vacuum-separated ZrO₂ (100) slab containing 6 cation planes and constructed from the antipolar orthorhombic structure (space group Pbca), indices based on a 10.1 × 5.3 × 5.1 Å unit cell, 2×1 in-plane supercell, no adsorbates; HSE06 on r2SCAN+rVV10 geometries (remark: not checked against measurements); surface energy σ (mean of both faces) 1.62 J/m2; energy with respect to the bulk monoclinic (P21/c) phase 506.5 meV per cation; total energy of the corresponding bulk phase relative to the bulk m-phase (P21/c) 55.1 meV per cation; unsigned vacuum potential jump ΔV_vac between opposite faces 0.00 eV
a free-standing (100) film of 7 cation layers cut from monoclinic (P21/c) Hf0.5Zr0.5O2, Hf and Zr in alternate planes, bare; PBEsol on r2SCAN+rVV10 geometries (remark: not checked against measurements); surface energy σ (mean of both faces) 1.92 J/m2; energy with respect to the bulk monoclinic (P21/c) phase 470.0 meV per cation; unsigned vacuum potential jump ΔV_vac between opposite faces 0.19 eV
a free-standing (111) film of 8 cation layers cut from polar orthorhombic (Pca21) HfO2, polar axis c, with 1 × (OH⁻ added on the positive face and H⁺ added on the negative face) per 45 Å² cell; r2SCAN on r2SCAN+rVV10 geometries (remark: not checked against measurements); surface energy σ (mean of both faces, relative to the crystal and free H2O at 0 K) 1.06 J/m2; energy with respect to the bulk monoclinic (P21/c) phase and isolated H₂O at 0 K 247.5 meV per cation; total energy of the corresponding bulk phase relative to the bulk m-phase (P21/c) 61.7 meV per cation; total-energy change per pair of compensating surface charges, relative to the bare film, with H₂O consumed (negative if favored) -3.082 eV